First-principles data

Crystal; Symmetry; System; Theory; Ionization potential [eV]
(11-20)-oriented AlIn3P4 surface; P3m1; 10.2 Å film; DFT (PBEsol); 5.39
AlGaInAs3; -; (11-20) thin film, about 8 Å thick (on the ordered crystal's own axes); DFT-LDA; 5.28